Calculated properties

With r2SCAN+rVV10 shifted to the HSE06 gap, we obtain for K1 Nd3 Te8 [P21/c] a n(589 nm) of 2.56.

When SrCrO4 (P21/c) is measured, the band gap is 2.44 eV. With evGW0, we obtain for SrCrO4 [P21/c] (on the r2SCAN structure) a calculated E_g of 5.55 eV.